Calculations on a Si dangling bond (backed by two Si and one O) with added SH near the interface of Al2O3 on Si(001) (0.6 Å into the Si from interface 2, the lower (001) face of Si against Al2O3) with HSE06 (remark: one site in one model; the site was built around H, so may be tight; a lower structure may be missing; the passivant also bonds to other atoms; not checked against measurements) yield a passivation reaction energy (negative if exothermic) exchanging atoms with orthorhombic S8 and H2 molecules (Fermi level at mid-gap of Si) of -2.04 eV and a passivation energy with H2S, releasing 1/2 H2 (negative if exothermic, Fermi level at Si midgap) of -1.61 eV.